Calculated properties

According to r2SCAN, a (101)-oriented surface of WMo4Si3 (I4/mcm, no. 140) (t_film = 6.6 Å) has a work function φ of 4.4 eV. At the HSE06 level, Ni replacing Cr in Cr2Rh (Fd-3m, no. 227) (1 of 16 replaced) shows a near-Fermi-level density of states (DOS, window half-width ≈ 0.4 eV) of 0.505 states/eV per atom. At the r2SCAN level, a (11-20)-oriented surface of O3-NaTiS2 (R-3m, no. 166) (t_film = 6.9 Å) shows an average nearest-neighbor distance of 2.461 angstrom, a film thickness t from the outermost nuclear positions of 5.684 angstrom and a smallest interatomic separation of 2.309 angstrom. At the MACE-MPA-0 (machine-learned potential) level, La7Ac (Fm-3m) shows a GH of 16.53 GPa, an isotropic Young's modulus in the Voigt–Reuss–Hill (VRH) scheme of 39.93 GPa, an elastic stiffness coefficient c11 of 35.88 GPa, an elastic stiffness coefficient c12 of 16.25 GPa, an elastic stiffness coefficient c44 of 23.43 GPa and a largest normal-mode wavenumber at the simulation cell's Brillouin-zone center of 72.78 1/cm. According to HSE06, Ir5Co4 (I4/mmm) (remark: not the ground state; doubtful: it includes the strain energy of another functional's geometry) has a formation energy from the elements of 0.0 eV per atom. According to HISS, a (10-10) film of Ca2Cu3 (about 11 Å thick, with Eu for the outermost Ca) has a calculated bandgap energy of 0.0 eV. At the PBEsol level, a (001)-oriented surface of NbPtAu (Cmcm, no. 63) (t_film = 9.2 Å) shows a near-Fermi-level density of states (DOS, window half-width ≈ 0.2 eV) of 0.877 states/eV per atom. According to r2SCAN, a (11-20)-oriented surface of AgBr3 (R-3m, no. 166) (t_film = 12.5 Å) has a conduction band minimum below the vacuum level of 5.7 eV. According to r2SCAN+rVV10, the (100) surface of Sc2CoSi2 (P4/mbm) (6.1 Å film) has a work function φ of 3.5 eV. At the HSE06 level, a neutral Ga interstitial in Ga4AlP3Sb2 (Cm) (30-atom cell, from the pure elements) (remark: doubtful: it includes the strain energy of another functional's geometry) shows a defect formation energy of 3.1 eV. According to HSE06, the (001) surface of NiAu2 (C2/m) (20.1 Å film) has a near-Fermi-level density of states (DOS, window half-width ≈ 0.2 eV) of 0.262 states/eV per atom, a spin polarization near EF of -4.29 % and a largest atomic spin magnetic moment of 1.004 μB. At the vdW-DF-cx level, a (100)-oriented surface of Mg2Ga2Al3 (C2/m, no. 12) (t_film = 4.7 Å) shows a calculated bandgap energy of 0.0 eV. According to r2SCAN, a neutral As vacancy (next to 2 Al and 2 In) in ordered In0.6Al0.4P0.4As0.6 (Imm2, no. 44) (30-atom supercell, elemental reference states) has a defect formation energy of 3.5 eV. According to HSE06+D3(BJ), neutral He at an interstitial site in VAl2Cl8 (C2/c, no. 15) (44-site supercell) has a calculated max. energy gap near EF of 4.541 eV, a calculated energy separation between the highest filled and lowest empty states of 4.541 eV, a cell spin magnetic moment of 12 μB and a largest atomic spin magnetic moment of 2.665 μB. According to PBEsol, the (11-20) surface of NiCu5 (P-3m1) (3.8 Å film) has a magnetic moment of 0.1 μ_B/atom. At the HSE06 level, a neutral Sr vacancy (site 2 of 2) in Sr4MoVO8 (Cmmm, no. 65) (28-atom supercell, elemental reference states) (remark: doubtful: it includes the strain energy of another functional's geometry) shows a defect formation energy of 4.0 eV. According to BEEF-vdW, a (100)-oriented surface of TiTa2W2Mo4 (C2/m, no. 12) (t_film = 19.2 Å) has a work function φ of 4.5 eV. According to EAM (force field), TaTiMoAl8Ni (P3m1, no. 156) (remark: doubtful: it relaxed to a cell whose proportions differ from the given one's by over 8%) has a Debye temperature from elastic constants of 319.8 K. According to PBEsol, a (001)-oriented surface of ordered LiTe0.5S1.5 (P2_1/c, no. 14) (t_film = 7.7 Å) has a conduction band minimum below the vacuum level of 4.4 eV. According to AM05, neutral interstitial Y in Y4SnBi2 (I-42d, no. 122) (28-atom supercell, elemental reference states) (remark: doubtful: it includes the strain energy of another functional's geometry) has a defect formation energy of 2.6 eV. According to HSE12s, a (11-20)-oriented surface of BeZn4S3Te2 (R3m, no. 160) (t_film = 7.9 Å) has a calculated bandgap energy of 2.9 eV. According to PBEsol, LaRu2NiGa4 (R-3m, no. 166) has a lowest ω_opt(Γ) (< 0 if imaginary) of 82.95 1/cm. At the rev-vdW-DF2 level, Zn replacing Pd (site 2 of 4) in MgHf2Pd9 (P4/mmm, no. 123) (1 of 18 replaced) shows a near-Fermi-level density of states (DOS, window half-width ≈ 0.4 eV) of 0.298 states/eV per atom. At the MACE-MPA-0 (machine-learned potential) level, Cu substituting for Zn in LaAu4ZnAl2 (R-3m) (1 in 4) shows a substitution energy of 0.2 eV. According to HSE06, the (10-10) surface of Ca2RhIn3 (P63/mmc) (15.3 Å film) has a work function φ of 3.2 eV. According to PET-OMat-S (machine-learned potential), VRu3 (P6_3/mmc, no. 194) has a cell volume per atom of 14 Å³ per atom. At the HSE06 level, the (100) surface of Mg2C3 (Pnnm) (15.8 Å film) shows a calculated bandgap energy of 2.2 eV. At the PBEsol+DMFT level, FeSi2 (P4_2/mnm, no. 136) shows a long-time d-shell moment in the paramagnet (maximum over sites) of 0.027 μB and a highest instantaneous on-site magnetic moment of the d electrons of 1.548 μB. According to r2SCAN, Sc replacing Zr in K2Li2ZrTe4 (C222, no. 21) (1 of 4 replaced) (remark: doubtful) has a cell spin magnetic moment of 0.249 μB and a largest atomic spin magnetic moment of 0.044 μB. At the HISS level, wurtzite GaN shows a calculated max. energy gap near EF of 4.050 eV and a calculated energy separation between the highest filled and lowest empty states of 4.050 eV. Measurements on it find a band gap of 3.5 eV (wurtzite, 300 K). At the PBEsol level, AuCuF6 (P2_1/c, no. 14) (remark: without LO-TO splitting) shows a highest optical phonon frequency at Γ of 548 1/cm. According to rev-vdW-DF2, NpO2F2 (R-3m, no. 166) has a largest atomic spin magnetic moment of 1.089 μB.